Simulation summary

* C interstitial at the Σ27 boundary joining (1 -4 1) and (-11 -4 5) planes of two bcc Mo grains, asymmetric, misorientation 35.4°, site ranked 43 of 67 from the most stable by a learned potential, 0.79 solute atoms per nm²: DFT-PBEsol (remark: not checked against measurements) solute energy relative to that at its most favourable site in bulk Mo (negative values indicate a segregation tendency) -0.64 eV